Computed values

With rev-vdW-DF2, we obtain for the neutral point defect Cuᵢ in B₂F₂O₃Pb (space group P31m) (24-atom cell) a total magnetic moment per cell of 0.999 μ_B and a highest spin moment of any atom of 0.259 μ_B.
Calculations on the point defect Ti_{Y} (5-fold site) in La₂O₉Sc₂Y₂ (space group Cm) (1 in 4) with r²SCAN+D3(BJ) yield a total magnetic moment per cell of 1 μ_B and a highest spin moment of any atom of 0.079 μ_B.
With optB88-vdW, we obtain for the neutral point defect Yᵢ in BrHIY (space group R3m) (28-atom cell) a total magnetic moment per cell of 1.093 μ_B and a highest spin moment of any atom of 0.401 μ_B.
With r²SCAN, we obtain for the point defect Cl_{S} in KLiS (space group P6₃/mmc) (1 in 8) (remark: doubtful) a total magnetic moment per cell of 0.111 μ_B and a highest spin moment of any atom of 0.004 μ_B.
Calculations on the point defect Ga_{C} in NaHCN₂ (space group Pbcm) (1 in 8) with PBEsol yield a total magnetic moment per cell of 1 μ_B and a highest spin moment of any atom of 0.459 μ_B.
With r²SCAN+rVV10, we obtain for a neutral P vacancy in GaAl3P2As2 (space group Cmm2) (32-atom cell) a total magnetic moment per cell of 1 μ_B and a highest spin moment of any atom of 0.166 μ_B.
Calculations on the neutral point defect Va_{Al} (site 2 of 2) in AlB₂N₃ (space group Pm) (48-atom cell) with PBEsol yield a total magnetic moment per cell of 1 μ_B and a highest spin moment of any atom of 0.258 μ_B.
Calculations on the point defect Zn_{Cu} in CuKTe (space group P6₃/mmc) (1 in 8) with r²SCAN (remark: doubtful: the moment doesn't fit the electron count, so bands are partly filled on this k-mesh) yield a total magnetic moment per cell of 0.776 μ_B and a highest spin moment of any atom of 0.128 μ_B.